According to PBEsol on rescaled r²SCAN geometries, cleavage fracture on a (100) plane decorated with Te_Mo substitutional defects in Mo (Im-3m) (1 Te per 4 primitive in-plane unit cells (planar density 2.52 × 10¹⁴ cm⁻²), electrically neutral cell, fracture plane between layers initially 1.58 Å apart) (remark: not checked against measurements; may be of another magnetic state) has a change in the rigid work of separation per Te atom (from the pure crystal's) of -3.31 eV, a peak traction (in rigid separation, estimated at r2SCAN's peak opening) of 35.0 GPa and a relative change in the peak traction (from the pure crystal's, estimated at r2SCAN's peak opening) of -17.0 %.